Formula  Symmetry  Case  Theory  Atomic volume [A^3/atom]
Hf2ZrIr6Pt3  C2/m  +1.5% biaxial strain in the (001) plane  PBEsol  15.7
HfRhNiCu  Pmmm  +0.8% biaxial strain in the (001) plane  LDA  13.3